Computed values

r²SCAN run on Nb2Zr3Ge3 in P63/mcm finished: reflectance (450 nm) = 49 %, reflectance (550 nm) = 53 %, reflectance (633 nm) = 54 %, reflectance (650 nm) = 54 %
r²SCAN run on MoW3 in P2/m finished: electrons per atom (filled shells, W 5d) = 4.9, band centre from the Fermi level (filled shells, W 5d) = -3.21 eV, electrons per atom (filled shells, Mo 4d) = 5.2, band centre from the Fermi level (filled shells, Mo 4d) = -3.14 eV
r²SCAN run on marcasite-type ruthenium dinitride finished: elastic constant (C11) = 644 GPa, elastic constant (C12) = 158 GPa, elastic constant (C13) = 238 GPa, elastic constant (C22) = 793 GPa, elastic constant (C23) = 77.2 GPa, elastic constant (C33) = 472 GPa
r²SCAN run on GaInLa in Imma finished: formation energy = -0.69 eV/atom
r2SCAN+rVV10 run on ScNH3Br3 in P-1 finished: electrons per atom (filled shells, Sc 3d) = 1.3, band centre from the valence band top (filled shells, Sc 3d) = -1.95 eV, electrons per atom (filled shells, N 2p) = 4.3, band centre from the valence band top (filled shells, N 2p) = -5.13 eV, electrons per atom (filled shells, H 1s) = 0.4, band centre from the valence band top (filled shells, H 1s) = -6.39 eV
r2SCAN+rVV10 run on C16H28N2O5 in P1 finished: electron effective mass = 13.00 m_e
r²SCAN run on Zn9Ir2Sr in I41/amd finished: unscreened plasma energy of free electrons = 3.61 eV, least unscreened plasma energy over polarisations = 3.49 eV, lowest plasmon = 13.33 eV, plasmonic quality −ε1/ε2 at 633 nm = 0.46, sunlight absorbed by an opaque piece = 34 %, daylight through a 10 nm film = 26 %
r²SCAN run on In2AgY in I4/mmm finished: volume = 23.0 Å³/atom
r²SCAN run on Cr2BeB2 in P4/mbm finished: magnetisation = 0.57 T, spin polarisation at Fermi level = -97 %
r²SCAN run on KCaBO3 in C2/m finished: quadrupole coupling size (B) = 2.60 MHz, highest NQR line (B) = 1.30 MHz
r²SCAN run on Al7Mn5Zr in Cm finished: magnetic moment = 0.00 μB/atom
r2SCAN+U run on MgVO5P in P-1 finished: calculated least direct gap = 1.14 eV
r²SCAN run on Mn2Pd3Pt in Cmmm finished: largest spin moment within a sphere = 4.14 μB
r²SCAN run on CaYSc in C2/m finished: states at the Fermi level per eV per atom of its element (Ca 3d) = 0.40, states at the Fermi level per eV per atom of its element (Y 4d) = 0.97, states at the Fermi level per eV per atom of its element (Sc 3d) = 0.93
r²SCAN run on GaCo6Fe5 in Immm finished: volume = 11.5 Å³/atom
r²SCAN run on Mg2NiPd9 in P4/mmm finished: resistivity times mean free path along worst axis = 12.9 ×10⁻¹⁶ Ω m², spin polarisation of current = 24 %
r²SCAN run on In2AgHf in P4/mmm finished: permittivity at 633 nm (ε1) = 3.9, permittivity at 633 nm (ε2) = 30
r2SCAN+rVV10 run on C9H12N4O in P21 finished: energy above hull = 177 meV/atom, cohesive energy = 4.74 eV/atom, density = 1.40 g/cm³
r²SCAN run on VNb4Ge3 in I4/mcm finished: electrons per atom (filled shells, Nb 4d) = 4.3, band centre from the Fermi level (filled shells, Nb 4d) = -2.41 eV, electrons per atom (filled shells, V 3d) = 3.9, band centre from the Fermi level (filled shells, V 3d) = -1.76 eV, electrons per atom (filled shells, Ge 4s) = 1.2, band centre from the Fermi level (filled shells, Ge 4s) = -9.64 eV
r²SCAN run on Sc4Ge2O in I4/mmm (remark: metallic, and in good metals electrons carry most of the heat) finished: bulk over shear modulus = 1.69, longitudinal sound speed = 6.43 km/s, transverse sound speed = 3.70 km/s, mean sound speed = 4.11 km/s, Debye temperature = 466 K, minimum lattice thermal conductivity = 1.1 W/(m K)
r2SCAN+rVV10 run on La4SbAsS2 in P2/m finished: band centre from the Fermi level (filled shells, Sb 5p) = -2.29 eV, electrons per atom (filled shells, As 4s) = 1.5, band centre from the Fermi level (filled shells, As 4s) = -10.44 eV, electrons per atom (filled shells, As 4p) = 3.8, band centre from the Fermi level (filled shells, As 4p) = -2.47 eV, electrons per atom (filled shells, S 3p) = 4.6
r²SCAN run on Co10FeMn4Ge5 in R-3m finished: states at the Fermi level per eV per atom of its element (Mn 3d) = 0.30, states at the Fermi level per eV per atom of its element (Fe 3d) = 0.073, states at the Fermi level per eV per atom of its element (Co 3d) = 0.25, states at the Fermi level per eV per atom of its element (Ge 4s) = 0.024, states at the Fermi level per eV per atom of its element (Ge 4p) = 0.17
r²SCAN run on Ni2AgSi4 in R-3m finished: field gradient Vzz (Ni) = 2.04 ×10²¹ V/m², field gradient's asymmetry (Ni) = 0.00, quadrupole coupling size (Ni) = 7.99 MHz, highest NQR line (Ni) = 4.00 MHz, field gradient Vzz (Ag) = -10.8 ×10²¹ V/m², field gradient's asymmetry (Ag) = 0.00
r2SCAN+U run on FeMg4O5 in P-1 finished: electron density of states mass = 7.7 m_e, effective density of conduction states at 300 K = 5.3e+20 per cm³, distance to the next conduction band of its spin = 0.10 eV, hole mass = 5.3 m_e, hole density of states mass = 8.5 m_e, effective density of valence states at 300 K = 6.2e+20 per cm³
r2SCAN+U run on CuAgF4 in I4/mcm finished: reflectance (450 nm) = 10 %, reflectance (550 nm) = 9 %, reflectance (633 nm) = 3 %, reflectance (650 nm) = 2 %
r²SCAN run on PdFe4Zr5 in P4/mmm finished: electrons per atom (filled shells, Zr 4d) = 3.1, band centre from the Fermi level (filled shells, Zr 4d) = -2.14 eV, electrons per atom (filled shells, Fe 3d) = 6.8, band centre from the Fermi level (filled shells, Fe 3d) = -1.84 eV, electrons per atom (filled shells, Pd 4d) = 9.2, band centre from the Fermi level (filled shells, Pd 4d) = -3.82 eV
r²SCAN run on Al3ZnAg4Sr2 in P-4m2 finished: permittivity at 633 nm (ε1) = -14, permittivity at 633 nm (ε2) = 14
r²SCAN run on SrNiSn in C2/m finished: nearest neighbours (Ni–Sn) = 2.51 Å, nearest neighbours (Sr–Ni) = 2.91 Å
r2SCAN+U run on BaCoSe2O6 in C2/c finished: field gradient Vzz (Ba) = -8.92 ×10²¹ V/m², field gradient's asymmetry (Ba) = 0.29, quadrupole coupling size (Ba) = 50.9 MHz, highest NQR line (Ba) = 25.8 MHz, field gradient Vzz (Co) = -5.72 ×10²¹ V/m², field gradient's asymmetry (Co) = 0.93
r2SCAN+rVV10 run on C20H16Br2Fe2 in P21/c finished: volume = 10.3 Å³/atom
r²SCAN run on CuYb2Ge6 in Amm2 finished: states at the Fermi level per eV per atom of its element (Yb 5d) = 0.38, states at the Fermi level per eV per atom of its element (Yb 4f) = 1.21, states at the Fermi level per eV per atom of its element (Cu 3d) = 0.086, states at the Fermi level per eV per atom of its element (Ge 4s) = 0.032, states at the Fermi level per eV per atom of its element (Ge 4p) = 0.27
r²SCAN run on CaAg10Ga2 in Fmmm finished: interband ε2 (3 eV) = 4.5, interband ε2 (5 eV) = 3.9